Calculated properties

Hf3 Ni2 Si4(010) surface (C2/m), film 7.8 angstroms in thickness
functional: PBEsol
work function: 4.49 eV

Mo6 Nb1(0001) surface (R$\bar{3}$m), film 6.4 angstroms in thickness
functional: r2SCAN
work function: 3.86 eV

Ni1 Pt1 W1(110) surface (I4mm), film 3.8 angstroms in thickness
functional: vdW-DF-C09
work function: 4.61 eV

C2 Hf1 In2 V3(11$\bar{2}$0) surface (P3m1), film 4.6 angstroms in thickness
functional: HSE06
work function: 3.83 eV

La2 Sc1, (110)-cut slab, thickness ~10 Å, Ag replacing the outermost La atoms
functional: HSE06
work function: 3.41 eV

ordered PtGe$_{0.5}$Sn$_{0.5}$(100) surface (Pmmn), film 7.9 angstroms in thickness
functional: MS-B86bl
work function: 4.57 eV

As1 Nb1 Ni1(001) surface (Pnma), film 10.8 angstroms in thickness
functional: r2SCAN+rVV10
work function: 4.11 eV

Nb3AsP2 (Fdd2), (010) surface, 3.6 Å film
functional: BEEF-vdW
work function: 4.44 eV

Hf1 Ir3 Sc2(110) surface (P4/mmm), film 4.4 angstroms in thickness
functional: vdW-DF3-opt2
work function: 4.17 eV

ZrMoO4 (Cmmm), (100) surface, 13.4 Å film
functional: LDA
remark: doubtful: a missing or small moment may come from starting with too little spin, or none
work function: 5.16 eV

Cu4 La5 Zn1(101) surface (P4/mmm), film 10.6 angstroms in thickness
functional: HSE06
work function: 2.99 eV

Cu1 In1 Mg1 Ti1(110) surface (P4mm), film 10.7 angstroms in thickness
functional: PBEsol
work function: 4.06 eV

La1 S1 Se1 Y1(11$\bar{2}$0) surface (R3m), film 12.1 angstroms in thickness
functional: HSE06
work function: 2.30 eV

Se2 Ti1 (R$\bar{3}$m), freestanding sheet, 2-layer-thick film
functional: r2SCAN+D3(BJ)
remark: doubtful
work function: 5.45 eV

Mg3 Pt7(100) surface (C2/m), film 20.8 angstroms in thickness
functional: HISS
work function: 4.19 eV

Pd1 Rh4(001) surface (Immm), film 6.7 angstroms in thickness
functional: PBEsol
work function: 4.75 eV

Co4 Ga3 Hf2(010) surface (C2/m), film 4.3 angstroms in thickness
functional: HSE06
remark: doubtful
work function: 3.96 eV

Mg3PtGa3Ge2 (P-62m), (10-10) surface, 17.5 Å film
functional: BEEF-vdW
work function: 4.01 eV

AuAg4Sn (Amm2), (110) surface, 7.7 Å film
functional: AM05
remark: doubtful: the cells may differ in a second way, such as a distortion that only some of them made, so their differences needn't come from the stated change
work function: 4.43 eV

RuIr2Co (P4/mmm), (110) surface, 3.8 Å film
functional: r2SCAN
remark: doubtful
work function: 5.14 eV

ordered Hf$_{0.2}$Zr$_{0.8}$Zn(110) surface (P4/mmm), film 4.6 angstroms in thickness
functional: SOGGA
work function: 3.93 eV

Au1 In1 Sn2(11$\bar{2}$0) surface (R3m), film 8.7 angstroms in thickness
functional: rMS-RPBEl
work function: 3.96 eV

Ca1 N6 Y3 Zr2(100) surface (C2/m), film 21.3 angstroms in thickness
functional: HSE12s
work function: 2.29 eV

RhPdAgIn (F-43m), (110) surface, 9.0 Å film
functional: r2SCAN
work function: 4.66 eV

Ir1 Ta1 Zn2(100) surface (I$\bar{4}$m2), film 10.4 angstroms in thickness
functional: vdW-DF-C09
work function: 4.24 eV

C2 Ga2 Mo1 Ta3(11$\bar{2}$0) surface (P3m1), film 4.6 angstroms in thickness
functional: PBEsol
work function: 3.87 eV

La1 Mg2 Zn4(100) surface (I4/mmm), film 3.5 angstroms in thickness
functional: HISS+SOC
work function: 3.85 eV

Au1 Ta1, (101)-cut slab, t$_{film}$ ≈ 12 Å, surface ∥ parent {111}_cubic
functional: rev-vdW-DF2
work function: 4.91 eV

Te4 V1 (P4/nbm), freestanding sheet, 2-layer-thick film
functional: rVV10
work function: 5.03 eV

Ir2 Ti2 Y1, (100)-cut slab, thickness: approx. 8 Å, indexing: ordered cell
functional: r2SCAN
work function: 3.82 eV

Au4 Pd2 Sr1(100) surface (I4/mmm), film 10.4 angstroms in thickness
functional: HSE06
work function: 4.53 eV

Sn2 Te3 (R$\bar{3}$m), freestanding sheet, 1-layer slab
functional: HSE06
remark: doubtful
work function: 4.93 eV